r2SCAN+rVV10 predicts that Pm-3m FeCo(110) on Pn-3m SiC2N4(110) (remark: this method failed a lab check: work of separation) has a work of separation of 0.98 J/m².
r2SCAN+rVV10 gives nickel (111) in contact with zirconium silicate (101) (remark: this method failed a lab check: a work of adhesion's change between two substrates) a work of separation of 1.46 J/m², a work of adhesion (at most twice the metal's surface energy) of 1.46 J/m² and a contact angle of 114 degrees.
r2SCAN+rVV10 gives cubic lanthanum hafnate (110)/tetragonal zinc germanium phosphide (110) a work of separation of 0.88 J/m², a shortest distance across of 1.84 Å and an interface dipole of -1.79 eV.
r2SCAN+rVV10 gives gold (111) in contact with Mo-terminated molybdenum diboride (0001) a work of separation of 4.02 J/m², a contact angle of 0 degrees and a spacing of 2.19 Å.
r2SCAN+rVV10 predicts that monoclinic InGa3N4 (010) [wurtzite (11-20)]/hexagonal indium nitride (10-10) has a work of separation of 1.84 J/m², a shortest distance across of 1.57 Å and an interface dipole of -0.04 eV.
r2SCAN+rVV10 gives Pbcn W2C(010) on Pnma BaCO3(100) (remark: this method failed a lab check: work of separation) a work of separation of 1.42 J/m².
r2SCAN+rVV10 predicts that cubic thorium monotelluride (100)/orthorhombic cobalt sulfarsenide (010) (remark: this method failed a lab check: work of separation) has a work of separation of 3.46 J/m².
r2SCAN+rVV10 predicts that orthorhombic dicalcium silicate (100)/cubic calcium selenide (100) has a work of separation of 0.70 J/m², a shortest distance across of 2.40 Å and an interface dipole of -1.47 eV.
r2SCAN+rVV10 predicts that CuPd(110) on La2SiO5(100) (X1 oxyorthosilicate structure) (remark: this method failed a lab check: a work of adhesion's change between two substrates) has a work of separation of 1.14 J/m², a work of adhesion (at most twice the metal's surface energy) of 1.14 J/m² and a contact angle of 115 degrees.
r2SCAN+rVV10 gives orthorhombic TaVO5 (100)/cubic lithium chloride (100) a work of separation of 0.17 J/m², a shortest distance across of 2.07 Å and an interface dipole of -0.48 eV.
r2SCAN+rVV10 predicts that cubic zinc chromite (100)/cubic TiPtGe (100) has a work of separation of 3.06 J/m², a shortest distance across of 1.87 Å and an interface dipole of 0.75 eV.
r2SCAN+rVV10 gives tetragonal iridium oxide (110)/cubic YPt3 (100) a work of separation of 3.63 J/m², a shortest distance across of 2.20 Å and a contact potential of 2.12 eV.
r2SCAN+rVV10 gives cubic magnesium oxide (100)/cubic silver phosphate (100) a work of separation of 0.96 J/m², a shortest distance across of 2.11 Å and an interface dipole of -0.27 eV.
r2SCAN+rVV10 gives tetragonal InGaP2 (100) [zincblende (110)]/hafnium oxide (110) [Pca21] a work of separation of 0.96 J/m², a shortest distance across of 1.85 Å and an interface dipole of 1.98 eV.
r2SCAN+rVV10 predicts that P21 Te2O5(001) on Pnma GdAlO3(110) has a work of separation of 2.34 J/m², a shortest distance across of 1.79 Å and an interface dipole of 0.45 eV.
r2SCAN+rVV10 predicts that orthorhombic Rb2PtS2 (001)/orthorhombic rhodium(III) oxide (100) has a work of separation of 1.13 J/m², a shortest distance across of 2.36 Å and an interface dipole of -4.38 eV.